Calculated properties

* thallium hexachlorostannate (Tl2SnCl6) (space group Fm-3m), (111) surface, 17.8 Å thick: DFT-PBE surface energy 0.03 J/m²
* Al3GaIn2P2N4 (space group P1): HSE06@PBE calculated band gap 2.29 eV
* L12 Pd3Pt (space group Pm-3m): DFT (LDA) (remark: doubtful: it includes the strain energy of another functional's geometry) energy of mixing from Pt and Pd in the Fm-3m structure -21.78 meV/atom
* AuNiMn2Sb2 (space group R3m): PET-OMat-S (machine-learned potential) volume 19.8 Å³ per atom
* WMoS2Se2 (space group P3m1), Sc substituting for Mo, 1 in 4: MACE-MPA-0+D3(BJ) (machine-learned potential) substitution energy -0.59 eV
* W3Hf3C5 (space group Cm): LAK density of states within about 0.4 eV of the Fermi level 0.342 states/eV per atom
* TiOF (space group R-3m): DFT-PBEsol density of states within about 0.2 eV of the Fermi level 0.723 states/eV per atom, spin polarisation near the Fermi level 95.16 %, largest spin moment on one atom 0.904 μB
* beta-ditantalum nitride, neutral N vacancy (site 1 of 2), 27 atoms per supercell: DFT-PBEsol mean outward shift of the defect site's first shell of neighbours -0.004 Å, largest shift of a host atom 0.019 Å